Calculated properties

gas-phase dissociation Hdmamp⁺ → CH3C(CH2)(CH3)OH + NMe2⁺ (rearranged), parent molecule: 1-dimethylamino-2-methyl-2-propanol
functional: ωB97M-V//ωB97X-D3(BJ)
remark: not checked against measurements
dissociation energy D_0: 1.69 eV

gas-phase dissociation MnCp(CO)(N2)⁻ → Mn(CO)(N2)⁻ + Cp
functional: ωB97M-V//ωB97X-D3(BJ)
remark: not checked against measurements; spin-contaminated; a ground state's spin is unsure
dissociation energy D_0: 3.54 eV

the gas-phase dissociation WCl5(NEt2)⁻ → WCl5 + NEt2⁻
functional: ωB97M-V//ωB97X-D3(BJ)
remark: not checked against measurements; far from the other functionals
dissociation energy D_0: 5.17 eV

gas-phase dissociation Mo(PH3)⁻ (in loosely held pieces) → Mo⁻ + PH3
functional: ωB97M-V//ωB97X-D3(BJ)
remark: not checked against measurements
dissociation energy D_0: 0.11 eV

gas-phase dissociation LaCl2(OSiMe3)⁺ → LaCl2 + OSiMe3⁺ (rearranged)
functional: ωB97M-V//ωB97X-D3(BJ)
remark: not checked against measurements
dissociation energy D_0: 2.79 eV

the gas-phase dissociation In(OH)(Me-amd)2⁻ (rearranged) → In(Me-amd)2 + OH⁻, Me-amd: N,N'-dimethylacetamidinato
functional: ωB97M-V//ωB97X-D3(BJ)
remark: not checked against measurements
dissociation energy D_0: 2.33 eV

gas-phase dissociation CoCp(py)⁺ → Co(py) + Cp⁺, py: pyridine
functional: ωB97M-V//ωB97X-D3(BJ)
remark: not checked against measurements
dissociation energy D_0: 6.41 eV

gas-phase dissociation Ga(NH2)(NHtBu)2⁻ → Ga(NHtBu)2⁻ + NH2
functional: ωB97M-V//ωB97X-D3(BJ)
remark: not checked against measurements; the ion is at best metastable
dissociation energy D_0: 2.05 eV

the gas-phase dissociation MgPhCl⁻ → MgPh⁻ + Cl
functional: ωB97M-V//ωB97X-D3(BJ)
remark: not checked against measurements
dissociation energy D_0: 4.41 eV

the gas-phase dissociation YCl2(NEt2)⁻ (rearranged) → YCl2 + NEt2⁻
functional: ωB97M-V//ωB97X-D3(BJ)
remark: not checked against measurements
dissociation energy D_0: 4.07 eV

gas-phase dissociation Mg(EtCp)F⁺ → MgF⁺ + EtCp
functional: ωB97M-V//ωB97X-D3(BJ)
remark: not checked against measurements
dissociation energy D_0: 2.91 eV

gas-phase dissociation TeMe(OtBu)⁻ → TeMe⁻ + OtBu
functional: ωB97M-V//ωB97X-D3(BJ)
remark: not checked against measurements
dissociation energy D_0: 1.08 eV

gas-phase dissociation Ti(vinyl)(NMe2)3⁺ (rearranged) → Ti(NMe2)3 + C2H3⁺
functional: ωB97M-V//ωB97X-D3(BJ)
remark: not checked against measurements
dissociation energy D_0: 4.47 eV

gas-phase dissociation Co(NH2)(iPr-amd)⁻ → Co(NH2)⁻ + iPr-amd, iPr-amd: N,N'-diisopropylacetamidinato
functional: ωB97M-V//ωB97X-D3(BJ)
remark: not checked against measurements
dissociation energy D_0: 3.53 eV

the gas-phase dissociation Ni(OH)(dmamp)⁻ → Ni(dmamp) + OH⁻, dmamp: 1-dimethylamino-2-methyl-2-propoxo
functional: ωB97M-V//ωB97X-D3(BJ)
remark: not checked against measurements
dissociation energy D_0: 3.05 eV

gas-phase dissociation VCl3(NHtBu)⁻ → VCl2(NHtBu) + Cl⁻
functional: ωB97M-V//ωB97X-D3(BJ)
remark: not checked against measurements
dissociation energy D_0: 2.79 eV

gas-phase dissociation LaCl3(thf)⁺ → LaCl3 + THF⁺, thf: tetrahydrofuran
functional: ωB97M-V//ωB97X-D3(BJ)
remark: not checked against measurements
dissociation energy D_0: 1.12 eV

the gas-phase dissociation Sc(NH2)(OiPr)2⁻ → Sc(NH2)(OiPr)⁻ + OiPr
functional: ωB97M-V//ωB97X-D3(BJ)
remark: not checked against measurements
dissociation energy D_0: 4.55 eV

gas-phase dissociation V(SiMe3)Cl3⁺ (rearranged) → V(SiMe3)Cl2 + Cl⁺
functional: ωB97M-V//ωB97X-D3(BJ)
remark: not checked against measurements
dissociation energy D_0: 10.02 eV

gas-phase dissociation TiCl3(dmae)⁺ (rearranged) → TiCl3⁺ + dmae, dmae: 2-dimethylaminoethoxo
functional: ωB97M-V//ωB97X-D3(BJ)
remark: not checked against measurements
dissociation energy D_0: 5.20 eV

gas-phase dissociation Y(OEt)3⁻ → Y(OEt)2⁻ + OEt
functional: ωB97M-V//ωB97X-D3(BJ)
remark: not checked against measurements; a structure keeps a stray imaginary mode
dissociation energy D_0: 4.29 eV

gas-phase dissociation Sc(NHMe)3⁺ → Sc(NHMe)2 + NHMe⁺ (rearranged)
functional: ωB97M-V//ωB97X-D3(BJ)
remark: not checked against measurements
dissociation energy D_0: 2.40 eV

gas-phase dissociation LaCl2(NHtBu)⁻ → LaCl2 + NHtBu⁻
functional: ωB97M-V//ωB97X-D3(BJ)
remark: not checked against measurements
dissociation energy D_0: 4.22 eV

gas-phase dissociation MnCp(CO)2(PF3)⁻ → MnCp(CO)(PF3)⁻ + CO
functional: ωB97M-V//ωB97X-D3(BJ)
remark: not checked against measurements; the double hybrid and the other functionals disagree
dissociation energy D_0: 0.75 eV

gas-phase dissociation SnMe3(NiPr2)⁻ → SnMe3⁻ + NiPr2
functional: ωB97M-V//ωB97X-D3(BJ)
remark: not checked against measurements; the ion is at best metastable
dissociation energy D_0: 0.56 eV

gas-phase dissociation Zr(NHtBu)(OMe)3⁺ → Zr(OMe)3⁺ + NHtBu
functional: ωB97M-V//ωB97X-D3(BJ)
remark: not checked against measurements
dissociation energy D_0: 2.50 eV

gas-phase dissociation Rh(iPr-amd)(C2H4)⁻ → Rh(C2H4) + iPr-amd⁻, iPr-amd: N,N'-diisopropylacetamidinato
functional: ωB97M-V//ωB97X-D3(BJ)
remark: not checked against measurements
dissociation energy D_0: 2.15 eV

gas-phase dissociation MnCp(CO)(NH3)⁺ → MnCp(CO)⁺ + NH3
functional: ωB97M-V//ωB97X-D3(BJ)
remark: not checked against measurements; a ground state's spin is unsure
dissociation energy D_0: 1.37 eV